Calculations on neutral antisite Sb on the As sublattice (site 3 of 4) in rhombohedral In$_7$P$_2$As$_4$Sb (space group R3m) (supercell size: 42 atoms, reference: pure elements) with SG4 (remark: doubtful: it includes the strain energy of another functional's geometry) yield a formation energy of 0.35 eV. With PBEsol, we obtain for neutral antisite Ge on the In sublattice (site 6 of 6) in monoclinic ZnIn$_6$GeN$_8$ (space group Pm) (supercell size: 32 atoms, reference: pure elements) a formation energy of -0.31 eV.